Simulation summary

hexagonal CsV$_{3}$O$_{6}$(TeO$_{3}$)$_{2}$ (P6$_{3}$, no. 173) / r2SCAN (remark: without LO-TO splitting) / highest Γ-point phonon frequency 964 cm⁻¹
orthorhombic NaPb$_{2}$SbTe$_{4}$ (Cmmm, no. 65) / r²SCAN+rVV10 / volume 33.0 Å³ per atom